{"formula": "Pt8Mg", "sg": "I4/mmm, no. 139", "xc": "MACE-MPA-0 (machine-learned potential)", "elastic constant C44 [GPa]": 93.31, "Poisson's ratio (Voigt–Reuss–Hill average)": 0.355, "speed of sound (longitudinal, polycrystalline) [km/s]": 4.091, "vt (polycrystal) [km/s]": 1.937, "Debye temperature from elastic wave velocities [K]": 260.1}
{"formula": "Cs3SeO4F", "sg": "I4/mcm, no. 140", "xc": "SevenNet-0 (machine-learned potential)", "elastic constant C44 [GPa]": 12.20, "Poisson's ratio (Voigt–Reuss–Hill average)": 0.290, "speed of sound (longitudinal, polycrystalline) [km/s]": 2.736, "vt (polycrystal) [km/s]": 1.487, "Debye temperature from elastic wave velocities [K]": 172.0}
{"formula": "Co4WTa", "sg": "P-3m1, no. 164", "xc": "EAM (force field)", "elastic constant C44 [GPa]": 55.48, "Poisson's ratio (Voigt–Reuss–Hill average)": 0.350, "speed of sound (longitudinal, polycrystalline) [km/s]": 4.822, "vt (polycrystal) [km/s]": 2.317, "Debye temperature from elastic wave velocities [K]": 330.5}
{"formula": "TaRu4", "sg": "I4/m", "xc": "MACE-MPA-0 (machine-learned potential)", "elastic constant C44 [GPa]": 146.5, "Poisson's ratio (Voigt–Reuss–Hill average)": 0.307, "speed of sound (longitudinal, polycrystalline) [km/s]": 5.631, "vt (polycrystal) [km/s]": 2.970, "Debye temperature from elastic wave velocities [K]": 403.6}